DFT results

rutile SnO$_{2}$ [P4$_{2}$/mnm], Tc dopant on a Sn site ($\mathrm{Tc_{Sn}}$), charge +2, spin 1/2, about D2h symmetry, nucleus: Sn with 6 O at 2.04 to 2.14 Å, 3.21 Å from the atom with the most spin, mean of 2 alike by r²SCAN on HSE06 geometries (remark: the isotropic part lacks core polarization) -> isotropic component of the tin-119 hyperfine tensor -805 MHz, anisotropic ¹¹⁹Sn hyperfine coupling constant b (A∥ = a + 2b) -20.3 MHz
bixbyite In2O3 [Ia-3], Mg on In's site next to Sn on In's site, charge +1, spin 1/2, on the In site with 6 O at a mean 2.18 Å and the In site with 6 O at a mean 2.19 Å, about C1 symmetry, nucleus: Sn with 6 O at 2.06 to 2.10 Å, part of the defect, 5.13 Å from the atom with the most spin by DD-PBE0 on HSE06 geometries (remark: the isotropic part lacks core polarization) -> isotropic component of the tin-119 hyperfine tensor 3.60 MHz, anisotropic ¹¹⁹Sn hyperfine coupling constant b (A∥ = a + 2b) -0.27 MHz